DFT results

HSE06 predicts that substitutional tin on the zinc site paired with substitutional silver on the zinc site (SnZn–AgZn) in ZnO (zinc oxide) (charge +2, spin 1/2, about C1 symmetry, nucleus: Ag with 4 O at 2.03 to 2.51 Å, part of the defect and with the most spin) (remark: transition-metal guests' couplings missed their lab check; the orbital term is left out, and may be large) has an isotropic hyperfine coupling constant of ¹⁰⁷Ag of 80.8 MHz and an axial component b of the ¹⁰⁷Ag hyperfine tensor (A∥ = A_iso + 2b) of 27.5 MHz.
DD-PBE0 on HSE06 geometries predicts that substitutional silver on the aluminum site (AgAl) in α-aluminum oxide (charge -1, spin 1/2, about C1 symmetry, nucleus: Ag with 6 O at 2.02 to 2.31 Å, part of the defect and with the most spin) (remark: transition-metal guests' couplings missed their lab check; the orbital term is left out, and may be large) has an isotropic hyperfine coupling constant of ¹⁰⁷Ag of 107 MHz and an axial component b of the ¹⁰⁷Ag hyperfine tensor (A∥ = A_iso + 2b) of -38.2 MHz.
HSE06 gives Ag on Ge's site in diamond-cubic Ge (Fd-3m) (at the measured lattice, charge -2, spin 1/2, about Cs symmetry, nucleus: Ag with 4 Ge at 2.43 to 2.48 Å, part of the defect, 2.48 Å from the atom with the most spin) (remark: transition-metal guests' couplings missed their lab check; probably depends on the cell's size; sensitive to the k-mesh; rough, as it's sensitive to the k-mesh; the orbital term is left out, and may be large) an isotropic hyperfine coupling constant of ¹⁰⁷Ag of 13.2 MHz and an axial component b of the ¹⁰⁷Ag hyperfine tensor (A∥ = A_iso + 2b) of -13.9 MHz.
DD-PBE0 on HSE06 geometries predicts that substitutional silver on the indium site (AgIn) in bixbyite indium(III) oxide (#206) (charge -1, spin 1/2, on the In site with 6 O at a mean 2.19 Å, about C2 symmetry, nucleus: Ag with 6 O at 2.12 to 2.52 Å, part of the defect and with the most spin) (remark: transition-metal guests' couplings missed their lab check; the orbital term is left out, and may be large) has an isotropic hyperfine coupling constant of ¹⁰⁷Ag of 124 MHz and an axial component b of the ¹⁰⁷Ag hyperfine tensor (A∥ = A_iso + 2b) of 34.4 MHz.
r²SCAN on HSE06 geometries predicts that substitutional silver on the titanium site (AgTi) in rutile (titanium dioxide) (charge -2, spin 1/2, about C2h symmetry, nucleus: Ag with 6 O at 2.10 to 2.30 Å, part of the defect and with the most spin) (remark: transition-metal guests' couplings missed their lab check; the orbital term is left out, and may be large) has an isotropic hyperfine coupling constant of ¹⁰⁷Ag of 73.7 MHz and an axial component b of the ¹⁰⁷Ag hyperfine tensor (A∥ = A_iso + 2b) of -30.0 MHz.